PET-OMat-S (machine-learned potential) run on Mo3Ag (space group #65) (remark: without LO-TO splitting) finished: highest-frequency Γ mode without LO–TO splitting = 238 1/cm
HSE06 run on ScCuOS (space group #129) finished: calculated direct gap E_g,dir = 2.791 eV
GAM run on Fe3Co2 (space group P4/mmm), (101) surface, 11.0 Å film (remark: doubtful: it includes the strain energy of another functional's geometry) finished: specific surface energy = 2.8 J/m²
r²SCAN run on Pt4Pd5In4 (space group #2) finished: lattice parameter a = 4.116 Å, unit-cell edge length b = 7.492 Å, c = 7.492 Å
mBEEF run on Rh2O3(II)-type Al2O3, Co_Al defect, 1-in-16 replacement (remark: doubtful: it includes the strain energy of another functional's geometry) finished: substitution energy = 4.7 eV
PET-OMat-S (machine-learned potential) run on Ti3Ni3Ge2Si (space group P-62m), (10-10) surface, 10.7 Å film finished: specific surface energy = 2.0 J/m²
HSE06 run on Sr2CaMoN4 (space group #31) finished: calculated maximum gap around the Fermi energy = 3.133 eV, calculated gap between the highest occupied and lowest unoccupied levels = 3.133 eV
r²SCAN run on IrRuO4 (space group #14) finished: avg. distance from Ru to its 6 NNs = 1.985 Å, avg. distance from Ir to its 6 NNs = 2.004 Å
PBEsol run on Ca8PN4 (space group F-43m) (remark: doubtful: the average over energy may be far from the value at the Fermi level itself, and can even change the other way) finished: N(E) within ~0.4 eV of E_F = 0.196 states/eV per atom
r²SCAN run on Pd5BiSe2, Sb_Bi defect in a sheet, 1-in-4 replacement finished: workfunction = 4.9 eV
HSE06 run on CaMg2PBi (space group #156) finished: calculated energy gap = 1.2 eV
PET-OMat-S (machine-learned potential) run on TiPt3Si6 (space group #156), neutral V_Si defect (site 5 of 6), 30-atom supercell, elemental reference states finished: defect formation enthalpy ΔH_f = 1.0 eV
r2SCAN+D3(BJ) run on AlSeCl (space group P3m1) finished: bulk modulus B_0 = 25 GPa
r²SCAN run on LiFePb2O6, thin film exposing the (010) face, around 8 Å in thickness, indices relative to the ordered structure's axes, outermost Pb exchanged for Zr finished: maximum local spin moment = 3.289 μB
PBEsol run on W5Mo7 (space group #10), Mo-site vanadium (site 4 of 4), 1-in-14 replacement finished: substitution energy = -0.5 eV
HSE06 run on CuInS2(010) (space group #33), 15.5 Å thin film finished: calculated energy gap = 1.7 eV; vs measured: bulk CuInS2 (chalcopyrite, I-42d): band gap 1.53 eV (300 K)
PBEsol run on Mn4FePtNi4 (space group #99) finished: magnetic moment per atom = 2.0 μB per atom
optB88-vdW run on CsRbTlSb(010) (space group #44), 9.3 Å thin film finished: workfunction = 2.4 eV
HSE06 run on TiIn, thin film exposing the (001) face, ~10 Å thick ({10-10} of the parent hexagonal lattice), outermost In replaced by Au finished: calculated energy gap = 0.0 eV
r2SCAN+D3(BJ)-ATM run on VAlO3 (space group #11) (remark: not the ground state) finished: magnetic moment per atom = 0.4 μB per atom
r2SCAN+D3(BJ)-ATM run on In7P3As4 (space group #146), Ge_As defect (site 2 of 2), 1-in-8 replacement (remark: doubtful: it includes the strain energy of another functional's geometry) finished: substitution energy = 1.5 eV
vdW-DF3-opt1 run on MoNi2(001) (space group #139), 5.4 Å thin film finished: N(E) within ~0.2 eV of E_F = 0.999 states/eV per atom
r²SCAN run on KAcCl4 (space group P4/mmm) finished: lattice parameter a = 4.995 Å, c = 7.385 Å
HSE06 run on RhPd(10-10) (space group #164), 9.4 Å thin film finished: workfunction = 5.1 eV
r²SCAN run on ZrTiMo2Si4 (space group #25) finished: N(E) within ~0.4 eV of E_F = 0.608 states/eV per atom
PBEsol run on Ta8Nb2C5 (space group #2), Hf_Ta defect (site 1 of 4), 1-in-16 replacement finished: N(E) within ~0.4 eV of E_F = 0.366 states/eV per atom
PET-MAD-S 1.6 (machine-learned potential) run on Ba3Pd7In2 (space group #12) finished: polycrystalline shear modulus in the Voigt-Reuss-Hill approximation = 26.17 GPa, Hill-averaged Young's modulus = 70.37 GPa, Poisson's ratio (Hill) = 0.344, longitudinal acoustic velocity (polycrystalline average) = 3.547 km/s, transverse wave speed c_T in a polycrystalline solid = 1.729 km/s, Debye characteristic temperature from elastic data = 206.6 K
r²SCAN run on GaAl2PSb2 (space group #8), As_P defect, 1-in-6 replacement finished: lattice parameter a = 13.92 Å, unit-cell edge length b = 4.196 Å, c = 5.932 Å, average bond length at the dopant site (4 nearest neighbors) = 2.482 Å, volume change per atom = 0.629 %
r²SCAN run on TeSeO4 (space group Cc), Ti substituting for Se, 1 in 4 finished: substitution energy = -7.2 eV
PBEsol run on Sc4P3N (space group #221) (remark: doubtful: the cell and its end members may not have kept one structure) finished: mixing energy relative to ScN and ScP in the Fm-3m structure = 266.4 meV atom⁻¹
LDA run on PdAl4Si(110) (space group #141), 10.5 Å thin film (remark: doubtful: it includes the strain energy of another functional's geometry) finished: specific surface energy = 1.2 J/m²
r2SCAN+D3(BJ) run on scheelite-type ScVO4 (space group #88), neutral Vac_O defect, 24-atom supercell, elemental reference states finished: defect formation enthalpy ΔH_f = 4.5 eV